Simulation summary

- β′-Mg9Si5: r²SCAN density 2.20 g/cm³, energy above competing phases 70 meV/atom, cohesive energy 2.89 eV/atom
- NiAs-type MnSe (P63/mmc): r²SCAN density 5.63 g/cm³, energy above competing phases 14 meV/atom, cohesive energy 3.80 eV/atom [lab value: MnSe (α, Fm-3m): cohesive energy 697.9 kJ/mol, or 3.617 eV per atom (0 K, mass spectrometry); MnSe (α, NaCl type, Fm-3m): density 5.456 g/cm³ (X-ray lattice constant)]
- K2PrSbS4 (P21): r²SCAN+rVV10 density 3.55 g/cm³, energy above competing phases 31 meV/atom
- Ni2SbTe2 (P63/mmc): r²SCAN density 7.56 g/cm³, energy above competing phases -36 meV/atom, cohesive energy 3.55 eV/atom, states at Fermi level 0.44 per eV per atom
- Li16Hf8WMo7O48 (No. 1): r²SCAN+U density 5.81 g/cm³, energy above competing phases 43 meV/atom
- HoTm (No. 187): r²SCAN density 8.88 g/cm³, states at Fermi level 0.84 per eV per atom
- Ag5NiCo3MnO10 (No. 5): r²SCAN+U density 7.31 g/cm³, energy above competing phases 8 meV/atom
- TaF3 (No. 12): r²SCAN+rVV10 density 7.85 g/cm³, cohesive energy 5.60 eV/atom
- YCl3 (R-3c): r²SCAN density 2.85 g/cm³, energy above competing phases 13 meV/atom, cohesive energy 4.60 eV/atom [lab value: YCl3 (C2/m): density 2.67 g/cm³, cohesive energy 4.64 eV per atom (heats of formation)]
- Hf2ReH (No. 71): rev-vdW-DF2 density 15.31 g/cm³, energy above competing phases 282 meV/atom, states at Fermi level 0.95 per eV per atom
- NaPt3O6 (No. 65): PBEsol density 10.19 g/cm³, energy above competing phases -29 meV/atom, states at Fermi level 0.33 per eV per atom
- Ni3ZnGa2 (No. 191): r²SCAN density 7.61 g/cm³, energy above competing phases 63 meV/atom, cohesive energy 3.80 eV/atom, states at Fermi level 0.37 per eV per atom
- IrB (P-6m2): r²SCAN density 15.67 g/cm³, energy above competing phases 46 meV/atom, cohesive energy 6.87 eV/atom, states at Fermi level 0.41 per eV per atom
- Tl2TiO3 (Pnma): r²SCAN+U density 7.47 g/cm³, energy above competing phases 37 meV/atom
- NiWN2 (No. 194): r²SCAN density 11.79 g/cm³, energy above competing phases 30 meV/atom, cohesive energy 5.87 eV/atom, states at Fermi level 0.11 per eV per atom
- gamma-MnS (No. 186): r²SCAN+rVV10 density 3.43 g/cm³, energy above competing phases -62 meV/atom, cohesive energy 4.37 eV/atom [lab value: density 3.248 g/cm³ (wurtzite); MnS (phase not stated): cohesive energy 185 kcal/mol (four-coordinate structure)]
- Mg15NiO16 (P4/mmm): r²SCAN+U density 3.80 g/cm³, energy above competing phases 1 meV/atom
- ZrTi6N7 (No. 148): r²SCAN density 5.71 g/cm³, energy above competing phases 31 meV/atom, cohesive energy 6.72 eV/atom, states at Fermi level 0.34 per eV per atom
- Ti3Nb2N4 (No. 164): r²SCAN density 6.56 g/cm³, energy above competing phases 51 meV/atom, cohesive energy 6.70 eV/atom, states at Fermi level 0.39 per eV per atom
- CsPrZnSeS2 (Cmcm): r²SCAN+rVV10 density 4.40 g/cm³, energy above competing phases 17 meV/atom
- Sc2SnS5 (C2/m): r²SCAN density 3.33 g/cm³, energy above competing phases 47 meV/atom, cohesive energy 4.77 eV/atom
- CrWO5 (No. 85): r²SCAN+U density 5.91 g/cm³, energy above competing phases 132 meV/atom
- Sc3MgB8 (No. 191): r²SCAN density 3.42 g/cm³, energy above competing phases 8 meV/atom, cohesive energy 5.99 eV/atom, states at Fermi level 0.32 per eV per atom
- AgScV2Te4 (No. 53): r²SCAN density 6.40 g/cm³, energy above competing phases 48 meV/atom, cohesive energy 3.91 eV/atom